First-principles data

Rh2 Ru1 Ta1 (space group P4/mmm), at the lattice parameters of TaRh2Ni / DFT-PBEsol / ρλ figure of merit for basal-plane transport: 7.226 10⁻¹⁶ Ω m² / c-axis resistivity–mean free path product: 5.790 10⁻¹⁶ Ω m²
Hf1 Y4 Zn6 Zr1 (space group C2/m) / DFT-r2SCAN / lowest q = 0 optical phonon frequency ν_opt (minus sign if imaginary): 64.30 1/cm